monoclinic HfO2 (space group P21/c), C on O's site next to a vacancy of O, on the O site with 4 Hf neighbours at a mean 2.20 Å and the O site with 3 Hf neighbours at a mean 2.08 Å, net spin 0 μB at charge 0 and 1 μB at charge -1
functional: DFT-HSE06
remark: from an extrapolated curve; such barriers missed their lab check, and real ones can be far lower
height of the crossing point above the initial-state minimum in the configuration coordinate diagram, electron capture at q = 0: 0.01 eV

beta-trisilicon tetranitride, vacancy–H complex (Va_Si–Hᵢ), net spin 1 μB at charge 0 and 0 μB at charge -1
functional: HISS
remark: from an extrapolated curve; such barriers missed their lab check, and real ones can be far lower
classical hole capture barrier at charge -1 from the configuration coordinate diagram: 0.14 eV

m-zirconium(IV) oxide, Au substitutional on Zr (Au_Zr), net spin 1 μB at charge 0 and 0 μB at charge -1
functional: DD-r2SCAN
remark: one charge is never the lowest (negative U); such barriers missed their lab check, and real ones can be far lower
height of the crossing point above the initial-state minimum in the configuration coordinate diagram, electron capture at q = 0: 1.59 eV
Marcus barrier for electron capture in charge state 0: 1.68 eV

rhombohedral perovskite lanthanum aluminium oxide, Cu substitutional on Al (Cu_Al), net spin 1 μB at charge -1 and 0 μB at charge -2
functional: DFT-r2SCAN
remark: such barriers missed their lab check, and real ones can be far lower
height of the crossing point above the initial-state minimum in the configuration coordinate diagram, electron capture at q = -1: 0.00 eV
Marcus barrier for electron capture in charge state -1: 0.00 eV
Marcus activation energy for hole capture by the defect in charge state -2: 1.50 eV

c-diindium trioxide, Au substitutional on In (Au_In), on the In site with 6 O neighbours at a mean 2.18 Å, net spin 1 μB at charge +1 and 0 μB at charge 0, in a metastable form at charge 0
functional: HISS
remark: one charge is never the lowest (negative U); such barriers missed their lab check, and real ones can be far lower
height of the crossing point above the initial-state minimum in the configuration coordinate diagram, electron capture at q = +1: 0.01 eV
Marcus barrier for electron capture in charge state +1: 0.03 eV

cubic Y2O3 (space group Ia-3), Zn on Y's site, on the Y site with 6 O neighbours at a mean 2.28 Å, net spin 3 μB at charge +2 and 2 μB at charge +1, in a metastable form at charge +2
functional: DFT-HSE06
remark: the same atoms are lower as another defect; the carrier changes its orbital on the way; the host also self-traps holes; from an extrapolated curve; such barriers missed their lab check, and real ones can be far lower
classical hole capture barrier at charge +1 from the configuration coordinate diagram: 0.24 eV

4H-carborundum, Sc substitutional on Si neighboring a vanadium substitutional on Si, on the quasi-cubic site of Si and the quasi-cubic site of Si, net spin 1 μB at charge +1 and 0 μB at charge 0, in a metastable form at charge 0
functional: DFT-r2SCAN
remark: one charge would lose its carrier to a band; such barriers missed their lab check, and real ones can be far lower
classical hole capture barrier at charge 0 from the configuration coordinate diagram: 0.17 eV

boron nitride (space group F4̄3m, #216), vacant B site (Va_B), net spin 2 μB at charge +1 and 3 μB at charge 0, in a metastable form at charge +1
functional: DD-r2SCAN
remark: may be a broken-symmetry spin state; such barriers missed their lab check, and real ones can be far lower
classical hole capture barrier at charge 0 from the configuration coordinate diagram: 0.08 eV
Marcus activation energy for hole capture by the defect in charge state 0: 0.07 eV

α-quartz SiO2 (space group P3221), C on Si's site next to a vacancy of O, net spin 0 μB at charge +2 and 1 μB at charge +1, in a metastable form at charge +2
functional: HISS
remark: one charge is never the lowest (negative U); the carrier changes its orbital on the way; one vibration describes it poorly; from an extrapolated curve; such barriers missed their lab check, and real ones can be far lower
height of the crossing point above the initial-state minimum in the configuration coordinate diagram, electron capture at q = +2: 0.34 eV

indium gallium zinc oxide (space group P2/m, #10), Zn–vacancy complex (Zn_Ga–Va_Ga), with its cations ordered, net spin 0 μB at charge -2 and 1 μB at charge -3, in a metastable form at charge -2
functional: HISS
remark: one charge is never the lowest (negative U); may be a broken-symmetry spin state; a lower electronic state was found; the pair isn't bound at some charges; the carrier's state changes on the way, so the curve is extrapolated; the carrier changes its orbital on the way; from an extrapolated curve; such barriers missed their lab check, and real ones can be far lower
height of the crossing point above the initial-state minimum in the configuration coordinate diagram, electron capture at q = -2: 0.05 eV

diamond cubic elemental silicon (space group Fd3̄m, #227), Ge–N complex (Ge_Si–N_Si), net spin 1 μB at charge 0 and 0 μB at charge -1
functional: DFT-r2SCAN
remark: such barriers missed their lab check, and real ones can be far lower
height of the crossing point above the initial-state minimum in the configuration coordinate diagram, electron capture at q = 0: 0.00 eV
Marcus barrier for electron capture in charge state 0: 0.01 eV
Marcus activation energy for hole capture by the defect in charge state -1: 0.20 eV

monoclinic gallium sesquioxide, vacancy–H complex (Va_Ga–Hᵢ), on the Ga site with 4 O neighbours at a mean 1.84 Å, net spin 1 μB at charge -1 and 0 μB at charge -2, in a metastable form at charge -1
functional: DFT-r2SCAN
remark: the host also self-traps holes; from an extrapolated curve; such barriers missed their lab check, and real ones can be far lower
classical hole capture barrier at charge -2 from the configuration coordinate diagram: 0.01 eV
Marcus activation energy for hole capture by the defect in charge state -2: 0.00 eV